Simulation summary

Ta5NbW6 in Immm, (001) surface, 20.4 Å film by MS-PBEl => WF 4.7 eV
YAuCuSi2, (100) film, about 10 Å thick by optB88-vdW => WF 4.5 eV
zirconium vanadium telluride Zr2VTe4 in C2/m, monoclinic, (110) facet, 11.2 Å film by BEEF-vdW => WF 4.7 eV
Nb5Mo4 intermetallic in I4/mmm, tetragonal, (110) facet, 20.4 Å film by r²SCAN => WF 4.5 eV
W2Co3Ni3 in R32, (10-10) surface, 3.9 Å film by WC => WF 4.4 eV
BaRh2In intermetallic in R-3m, rhombohedral, (11-20) facet, 4.6 Å film by r²SCAN => WF 3.7 eV
Hf3MoRu2 intermetallic in P4/mmm, tetragonal, (110) facet, 11.4 Å film by HSE => WF 4.3 eV
PdNiAu2Sn6 in P21/c, (010) surface, 9.6 Å film by HSE => WF 4.2 eV
Ti2GaC MAX phase in P63/mmc, (10-10) surface, 10.5 Å film by HSE => WF 3.7 eV
MgCu5 in R32, (10-10) surface, 7.8 Å film by r2SCAN+rVV10 => WF 4.1 eV
W4Mo3 intermetallic in C2/m, monoclinic, (001) facet, 10.4 Å film by r²SCAN => WF 4.1 eV
La2PtPd intermetallic, (11-20) surface slab, about 8 Å thick ({110} on the underlying cubic axes), with Lu for the outermost La by SOGGA => WF 3.8 eV